r²SCAN predicts that Al3Zn (space group R-3m) has a perceptual lightness L* of 95, an a* value of -1, a colour coordinate b* of -1 and a chroma (C*ab) of 1.

r²SCAN gives Au8GeMg2 (space group Immm) a perceptual lightness L* of 87, an a* value of 1, a colour coordinate b* of 5 and a chroma (C*ab) of 5.

r²SCAN gives HfNb2Pd9 (space group I4/mmm) a perceptual lightness L* of 78, an a* value of 1, a colour coordinate b* of -4 and a chroma (C*ab) of 5.

r²SCAN gives FePt5 (space group P-62m) a perceptual lightness L* of 85, an a* value of 2, a colour coordinate b* of 4 and a chroma (C*ab) of 5.